Simulation summary

With PET-OMat-S (machine-learned potential), we obtain for CrHg6 (Fm-3m) a volume of 25.4 Å³/atom. With PBEsol, we obtain for FeCoPdNi (Pmmm) (-1.5% biaxial strain parallel to (100)) a volume of 11.6 Å³/atom. Calculations on In2GaSb3 (Imm2) (uniaxial strain ε = +3.6% along [100]) with AM05 yield a volume of 33.4 Å³/atom. Calculations on ordered Sn0.5Si0.5C (P6_3mc) with PET-OMAD-S (machine-learned potential) yield a volume of 13.1 Å³/atom.